Compound	System	Theory	Remark	log10 of the upper limit to the high-pressure-limit rate constant (s⁻¹) at 200 °C	log10 of the upper limit to the high-pressure-limit rate constant (s⁻¹) at 300 °C	log10 of the upper limit to the high-pressure-limit rate constant (s⁻¹) at 400 °C
the gas-phase reaction SbMe2(SiMe3) → SbMe2 + SiMe3	-	a collision-limit estimate on CCSD(T)//PBE0-D3(BJ)	not checked against measurements	-9.4	-4.5	-1.1
gas-phase reaction CaCp2 → CaCp + Cp	-	a collision-limit estimate on PBE0-D3(BJ)	not checked against measurements	-22.8	-15.4	-10.2
the gas-phase reaction [Y(NHMe)3]2 → 2 Y(NHMe)3	-	a collision-limit estimate on r2SCAN-D4//PBE0-D3(BJ)	not checked against measurements	-7.5	-2.8	0.5
the gas-phase reaction InCl2I → InClI + Cl	-	a collision-limit estimate on PBE0-D3(BJ)	not checked against measurements	-21.2	-14.5	-9.8
the gas-phase reaction In(acac)3 → In(acac)2 + acac	acac: acetylacetonato	a collision-limit estimate on r2SCAN-D4//PBE0-D3(BJ)	not checked against measurements	-18.2	-11.2	-6.3
the gas-phase reaction TaF4I → TaF4 + I	-	a collision-limit estimate on PBE0-D3(BJ)	not checked against measurements	-12.1	-7.1	-3.6
the gas-phase reaction AsH2(NCO) → AsH2 + NCO	-	a collision-limit estimate on ωB97M-V//PBE0-D3(BJ)	not checked against measurements	-16.0	-10.1	-6.0
gas-phase reaction TaCl4(NC4H8) → TaCl4 + NC4H8	NC4H8: pyrrolidino	a collision-limit estimate on CCSD(T)//PBE0-D3(BJ)	not checked against measurements	-16.0	-9.7	-5.3
gas-phase reaction GeMe3Br → GeMe3 + Br	-	a collision-limit estimate on r2SCAN-D4//PBE0-D3(BJ)	not checked against measurements	-24.2	-17.0	-12.0
gas-phase reaction GeH3Et → GeH3 + Et	-	a collision-limit estimate on CCSD(T)//PBE0-D3(BJ)	not checked against measurements	-15.6	-9.6	-5.4
the gas-phase reaction GaMe2(NH2) → GaMe(NH2) + Me	-	a collision-limit estimate on CCSD(T)//PBE0-D3(BJ)	not checked against measurements	-17.3	-11.1	-6.7
the gas-phase reaction ZrCl2(OiPr)2 → ZrCl(OiPr)2 + Cl	-	a collision-limit estimate on CCSD(T)//PBE0-D3(BJ)	not checked against measurements	-37.2	-27.7	-21.1